{"compound": "monoclinic HfO2", "space_group": "P21/c", "system": "Y on Hf's site next to Y on Hf's site, charge -1, spin 1/2, about C1 symmetry, nucleus: Hf with 7 O at 2.04 to 2.26 Å, 3.89 Å from the atom with the most spin", "method": "HSE06 hybrid DFT", "remark": "a lower, rearranged state exists; the isotropic part lacks core polarization", "principal component of A(¹⁷⁷Hf) with the smallest absolute value [MHz]": -2.78, "hafnium-177 hyperfine interaction tensor eigenvalue with the middle absolute value [MHz]": -2.85, "¹⁷⁷Hf principal hyperfine coupling constant (largest in magnitude) [MHz]": -2.98}